Computed values

When polar orthorhombic (Pca21) HfO2 with Lu on 6.25% of the cation sites and compensating vacancies on 1.56% of the O sites ((111) film at -2% biaxial strain, one quasi-random Hf30Lu2O63 cell) is calculated with r2SCAN+rVV10 (remark: not checked against measurements), the mean static relative permittivity at constant strain is 19.8, the ε_zz^S (static, z along the film normal) is 20.7, the ε_∞ (mean) is 4.69, the ε_a at fixed strain (static, long axis) is 17.6, the b-axis static k value at fixed strain is 20.8 and the static relative permittivity ε_r along the polar c-axis at constant strain is 20.9. When Cd-alloyed SrHfO3 perovskite with 1 Cd on the Sr sublattice per 8 formula units (stress-free, space group P-4m2, pseudocubic axes a ≤ b ≤ c, single domain at 0 K and fixed strain) is calculated with LDA (remark: the same calculation in r2SCAN+rVV10 missed its lab check), the average static permittivity ⟨ε_s⟩ is 50.3, the static ε_r (E ∥ a) is 48.1, the static relative permittivity along the b axis is 48.1 and the ε_c(0) is 54.6. When monoclinic (P21/c) Hf0.5Zr0.5O2 with Ag on 6.25% of the cation sites and compensating vacancies on 4.69% of the O sites (stress-free, one quasi-random Hf15Zr15Ag2O61 cell) is calculated with PBEsol, the mean static relative permittivity at constant strain is 18.8, the lowest eigenvalue of the clamped static dielectric tensor is 16.0, the intermediate principal low-frequency dielectric constant at constant strain, ionic plus electronic is 19.6 and the largest principal static ε_r at constant strain is 20.7. We ran r2SCAN+rVV10 with PBEsol's Born charges and ε∞ on Bi/Sc co-doped CaTiO3 perovskite (4 Bi replacing Ca and 4 Sc replacing Ti per 8 f.u.) (one quasi-random cell, stress-free, space group Cc, pseudocubic axes a ≤ b ≤ c, single domain at 0 K and fixed strain) (remark: this method missed its lab check; the perovskite cell's tilts and polarity may come from its cation order; the cell is polar, so this may be a frozen ferroelectric's response; r2SCAN+rVV10 overestimates undoped CaTiO3's permittivity) and found that its average static permittivity ⟨ε_s⟩ is 50.2, its static ε_r (E ∥ a) is 50.7, its static relative permittivity along the b axis is 50.7 and its ε_c(0) is 49.3. We ran LDA on the P21/c monoclinic phase of HfO2 with Pr dopants at 18.8% of cation sites and charge-neutralizing O vacancies at 4.69% of sites (stress-free, one quasi-random Hf26Pr6O61 cell) and found that its mean static relative permittivity at constant strain is 18.5, its lowest eigenvalue of the clamped static dielectric tensor is 16.3, its intermediate principal low-frequency dielectric constant at constant strain, ionic plus electronic is 18.7 and its largest principal static ε_r at constant strain is 20.7. When the 8-formula-unit perovskite CaTiO3 cell containing 2 Nd in place of Ca and 1 vacant Ca site (lowest arrangement found, stress-free, space group Pmm2, pseudocubic axes a ≤ b ≤ c, single domain at 0 K and fixed strain) is calculated with LDA (remark: the same calculation in r2SCAN+rVV10 missed its lab check; the perovskite cell's tilts and polarity may come from its cation order; a very soft mode makes the permittivity uncertain along one axis; the cell is polar, so this may be a frozen ferroelectric's response; r2SCAN+rVV10 overestimates undoped CaTiO3's permittivity), the average static permittivity ⟨ε_s⟩ is 96.7, the static ε_r (E ∥ a) is 156, the static relative permittivity along the b axis is 85.5 and the ε_c(0) is 48.9. When Sr-doped polar orthorhombic (Pca2_1) ZrO2 with Sr on 3.12% of cation sites, compensating vacancies on 1.56% and uncompensated vacancies on 1.56% of the O sites (stress-free, one quasi-random Zr31SrO62 cell) is calculated with r2SCAN+rVV10 (remark: not checked against measurements), the mean static relative permittivity at constant strain is 25.5, the ε_∞ (mean) is 5.18, the ε_a at fixed strain (static, long axis) is 21.7, the b-axis static k value at fixed strain is 26.5 and the static relative permittivity ε_r along the polar c-axis at constant strain is 28.4. We ran HSE06 on the P21/c monoclinic phase of Hf0.5Zr0.5O2 with Tm dopants at 12.5% of cation sites and charge-neutralizing O vacancies at 3.12% of sites (stress-free, one quasi-random Hf14Zr14Tm4O62 cell) and found that its mean static relative permittivity at constant strain is 17.7, its lowest eigenvalue of the clamped static dielectric tensor is 15.5, its intermediate principal low-frequency dielectric constant at constant strain, ionic plus electronic is 18.0 and its largest principal static ε_r at constant strain is 19.6. When tetragonal (P42/nmc) HfO2 with Al on 3.12% of the cation sites, Y on 3.12% of the cation sites and compensating vacancies on 1.56% of the O sites (stress-free, one quasi-random Hf30AlYO63 cell) is calculated with HSE06 (remark: the same calculation in r2SCAN+rVV10 missed its lab check; the tetragonal cell is distorted, and is tetragonal only on average), the mean static relative permittivity at constant strain is 28.9, the lowest eigenvalue of the clamped static dielectric tensor is 18.4, the intermediate principal low-frequency dielectric constant at constant strain, ionic plus electronic is 31.7 and the largest principal static ε_r at constant strain is 36.5. We ran PBEsol on perovskite BaZrO3 with 1 Zn for Zr and 2 Ta for Zr in 8 formula units (lowest arrangement found, stress-free, space group P4/m, pseudocubic axes a ≤ b ≤ c, single domain at 0 K and fixed strain) (remark: the same calculation in r2SCAN+rVV10 missed its lab check) and found that its average static permittivity ⟨ε_s⟩ is 63.6, its static ε_r (E ∥ a) is 55.5, its static relative permittivity along the b axis is 67.6 and its ε_c(0) is 67.6. When rutile TiO2 with 1 Ga for Ti and 1 Cl for O in 16 formula units (lowest arrangement found, stress-free, space group Cm, the ideal rutile cell's axes a ≤ b, single domain at 0 K and fixed strain) is calculated with LDA (remark: the same calculation in r2SCAN+rVV10 missed its lab check; the rutile cell can't hold a distortion that may lower it; the cell is polar, so this may be a frozen ferroelectric's response; undoped rutile TiO2 comes out much too soft), the average static permittivity ⟨ε_s⟩ is 188, the static ε_r (E ∥ a) is 103, the static relative permittivity along the b axis is 103 and the ε_c(0) is 356. When charge-compensated La-doped tetragonal Hf0.25Zr0.75O2 (P42/nmc) with La on 12.5% of cation sites and vacancies on 3.12% of O sites (stress-free, one quasi-random Zr21Hf7La4O62 cell) is calculated with PBEsol (remark: the same calculation in r2SCAN+rVV10 missed its lab check; the tetragonal cell is distorted, and is tetragonal only on average), the mean static relative permittivity at constant strain is 36.2, the lowest eigenvalue of the clamped static dielectric tensor is 30.2, the intermediate principal low-frequency dielectric constant at constant strain, ionic plus electronic is 34.2 and the largest principal static ε_r at constant strain is 44.2. When tetragonal (P42/nmc) ZrO2 co-doped with 3.12 at.% Ba and 3.12 at.% W (cation basis) (stress-free, one quasi-random Zr30BaWO64 cell) is calculated with r2SCAN (remark: the same calculation in r2SCAN+rVV10 missed its lab check; the tetragonal cell is distorted, and is tetragonal only on average; functionals disagree widely), the mean static relative permittivity at constant strain is 69.1, the lowest eigenvalue of the clamped static dielectric tensor is 19.9, the intermediate principal low-frequency dielectric constant at constant strain, ionic plus electronic is 84.9 and the largest principal static ε_r at constant strain is 102.6. We ran LDA on tetragonal (P42/nmc) Hf0.5Zr0.5O2 co-doped with 6.25 at.% Mg and 12.5 at.% Nb (cation basis) (stress-free, one quasi-random Hf13Zr13Nb4Mg2O64 cell) (remark: the same calculation in r2SCAN+rVV10 missed its lab check; the tetragonal cell is distorted, and is tetragonal only on average) and found that its mean static relative permittivity at constant strain is 41.6, its lowest eigenvalue of the clamped static dielectric tensor is 20.3, its intermediate principal low-frequency dielectric constant at constant strain, ionic plus electronic is 48.8 and its largest principal static ε_r at constant strain is 55.8. When tetragonal (P42/nmc) Hf0.5Zr0.5O2 co-doped with 3.12 at.% Ge and 3.12 at.% Ce (cation basis) (stress-free, one quasi-random Hf15Zr15GeCeO64 cell) is calculated with LDA (remark: the same calculation in r2SCAN+rVV10 missed its lab check; functionals disagree widely), the mean static relative permittivity at constant strain is 36.9, the lowest eigenvalue of the clamped static dielectric tensor is 23.0, the intermediate principal low-frequency dielectric constant at constant strain, ionic plus electronic is 40.2 and the largest principal static ε_r at constant strain is 47.5. When perovskite BaZrO3 with 1 Al for Zr and 1 Nb for Zr in 8 formula units (lowest arrangement found, stress-free, space group Pm-3m, pseudocubic axes a ≤ b ≤ c, single domain at 0 K and fixed strain) is calculated with PBEsol (remark: the same calculation in r2SCAN+rVV10 missed its lab check; its symmetry isn't settled), the average static permittivity ⟨ε_s⟩ is 92.1, the static ε_r (E ∥ a) is 92.1, the static relative permittivity along the b axis is 92.1 and the ε_c(0) is 92.1. When Cd-alloyed BaTiO3 perovskite with 1 Cd on the Ba sublattice per 8 formula units (stress-free, space group Cm, pseudocubic axes a ≤ b ≤ c, single domain at 0 K and fixed strain) is calculated with r2SCAN+rVV10 with PBEsol's Born charges and ε∞ (remark: this method missed its lab check; functionals disagree over twofold along one direction; functionals give different space groups; the cell is polar, so this may be a frozen ferroelectric's response), the average static permittivity ⟨ε_s⟩ is 158, the static ε_r (E ∥ a) is 223, the static relative permittivity along the b axis is 223 and the ε_c(0) is 27.7.